Computed values

Task: estimate the ωB97M-V//PBE0-D3(BJ) result for the gas-phase reaction Ge(OtBu)4 + H2O → Ge(OH)(OtBu)3 + tBuOH (remark: not checked against measurements; the barrier from the reactants' complex may be much higher).
Answer: ΔH‡ (298 K), one step, relative to separated reactants 82.5 kJ mol⁻¹, ΔG^‡ at 298 K, 1 bar for one step, referenced to isolated reactants 129 kJ mol⁻¹, ΔG^‡ at 500 K, 1 bar for one step, referenced to isolated reactants 161 kJ mol⁻¹ and ΔG^‡ at 700 K, 1 bar for one step, referenced to isolated reactants 191 kJ mol⁻¹

Task: estimate the PBE0-D3(BJ) result for the gas-phase reaction Sn(NEt2)4 → Sn(NHEt)(NEt2)3 + C2H4 (remark: not checked against measurements).
Answer: one-step activation enthalpy at 298 K 252.0 kJ mol⁻¹ and entropy change from reactants to transition state at 298 K and 1 bar, one step 1 J/(mol K)

Task: estimate the r²SCAN-D4//PBE0-D3(BJ) result for the gas-phase reaction Sc(N(CH3)2)3 → Sc(CH3NCH2)(N(CH3)2) + HN(CH3)2 (remark: the same calculation in ωB97M-V missed its lab check on main-group barriers; the saddle lies below the separated products).
Answer: ΔH‡(298 K), single step 142.1 kJ mol⁻¹

Task: estimate the PBE0-D3(BJ) result for the gas-phase reaction ZnCl(NEt2) → ZnHCl + EtN=CHMe (remark: not checked against measurements).
Answer: one-step activation enthalpy at 298 K 174.1 kJ mol⁻¹ and entropy change from reactants to transition state at 298 K and 1 bar, one step 1 J/(mol K)

Q: What does PBE0-D3(BJ) give for the gas-phase reaction SiH2(NEt2)2 → Si(NEt2)2 + H2 (remark: the same calculation in ωB97M-V missed its lab check)?
A: The one-step activation enthalpy at 298 K is 284.4 kJ mol⁻¹ and the entropy change from reactants to transition state at 298 K and 1 bar, one step is -4 J/(mol K).

Task: estimate the CCSD(T)//PBE0-D3(BJ) result for the gas-phase reaction SiH3(NEtMe) → SiH2 + HNEtMe (remark: not checked against measurements).
Answer: one-step activation enthalpy at 298 K 273.8 kJ mol⁻¹

Task: estimate the r²SCAN+rVV10//PBE0-D3(BJ) result for the gas-phase reaction SiH3N(C(CH3)(NCH3))(CH3) → HMe-amd + SiH2 (HMe-amd: N,N'-dimethylacetamidine) (remark: the same calculation in ωB97M-V missed its lab check on main-group barriers; the saddle lies below the separated products).
Answer: ΔH‡(298 K), single step 124.7 kJ mol⁻¹

Task: estimate the r²SCAN-D4//ωB97X-D3(BJ) result for gas-phase ligand exchange between ScCl3 and SiH2I2 to form ScCl2I and SiH2ClI (remark: not checked against measurements).
Answer: ΔH‡(298 K) relative to separated reactants on the singlet surface 7.9 kJ mol⁻¹

Q: What does r²SCAN-D4//ωB97X-D3(BJ) give for the gas-phase reaction Ru(C2H5)Cp(CO) + SiH3NHSiH3 → RuH(N(SiH3)2)(C2H5)Cp(CO) (second reactant: a molecular model of an imide bridge; surface modeled: silicon nitride) (remark: not checked against measurements)?
A: The ΔH‡(298 K) relative to separated reactants on the singlet surface is 45.4 kJ mol⁻¹.

Q: What does ωB97M-V//PBE0-D3(BJ) give for the gas-phase reaction P(OtBu)3 + H2O → P(OH)(OtBu)2 + tBuOH (remark: not checked against measurements; the barrier from the reactants' complex may be much higher)?
A: The ΔH‡ (298 K), one step, relative to separated reactants is 170.6 kJ mol⁻¹, the ΔG^‡ at 298 K, 1 bar for one step, referenced to isolated reactants is 219 kJ mol⁻¹, the ΔG^‡ at 500 K, 1 bar for one step, referenced to isolated reactants is 252 kJ mol⁻¹ and the ΔG^‡ at 700 K, 1 bar for one step, referenced to isolated reactants is 284 kJ mol⁻¹.

Q: What does PBE0-D3(BJ)//ωB97X-D3(BJ) give for the gas-phase reaction MoO2Br2 + Si(OH)2(OSiH3)2 → MoO(OSi(OH)(OSiH3)2)(OH)Br2 (second reactant: a molecular model of a geminal silanol; surface modeled: silica) (remark: not checked against measurements)?
A: The ΔH‡(298 K) relative to separated reactants on the singlet surface is 49.9 kJ mol⁻¹.

Task: estimate the ωB97M-V//PBE0-D3(BJ) result for the gas-phase reaction Al(iPr)Cl2 → AlHCl2 + propene (remark: this method missed its lab check).
Answer: one-step activation enthalpy at 298 K 149.0 kJ mol⁻¹, one-step free-energy barrier, ΔG‡, at T = 298 K and p = 1 bar 153 kJ mol⁻¹, one-step free-energy barrier, ΔG‡, at T = 500 K and p = 1 bar 155 kJ mol⁻¹ and one-step free-energy barrier, ΔG‡, at T = 700 K and p = 1 bar 158 kJ mol⁻¹

Task: estimate the ωB97M-V//PBE0-D3(BJ) result for the gas-phase reaction Sc(OEt)3 → ScH(OEt)2 + MeCHO (remark: not checked against measurements; the saddle lies below the separated products).
Answer: one-step activation enthalpy at 298 K 142.6 kJ mol⁻¹, one-step free-energy barrier, ΔG‡, at T = 298 K and p = 1 bar 150 kJ mol⁻¹, one-step free-energy barrier, ΔG‡, at T = 500 K and p = 1 bar 154 kJ mol⁻¹ and one-step free-energy barrier, ΔG‡, at T = 700 K and p = 1 bar 157 kJ mol⁻¹

Q: What does CCSD(T)//PBE0-D3(BJ) give for the gas-phase reaction AlMe3 + NH3 → AlMe2(NH2) + CH4 (remark: not checked against measurements; the barrier from the reactants' complex may be much higher)?
A: The ΔH‡ (298 K), one step, relative to separated reactants is 19.3 kJ mol⁻¹.

Q: What does PBE0-D3(BJ) give for the gas-phase reaction ZnBr2 + H2S → ZnBr(SH) + HBr (remark: not checked against measurements; the saddle lies below the separated products; the barrier from the reactants' complex may be much higher)?
A: The ΔH‡ (298 K), one step, relative to separated reactants is 26.2 kJ mol⁻¹ and the entropy of activation at 298 K and 1 bar (elementary step, from separated reactants) is -125 J/(mol K).

Task: estimate the CCSD(T)//PBE0-D3(BJ) result for the gas-phase reaction BH3 + H2S → BH2(SH) + H2 (remark: not checked against measurements; the barrier from the reactants' complex may be much higher).
Answer: ΔH‡ (298 K), one step, relative to separated reactants 22.3 kJ mol⁻¹